Computed values

At the r²SCAN+rVV10 level, BaSbSe2F in P-1 shows a hole mass (along [110]) of 1.7 m_e, a hole mass (along [1−10]) of 2.4 m_e and a hole mass (normal to the ab plane) of 19 m_e.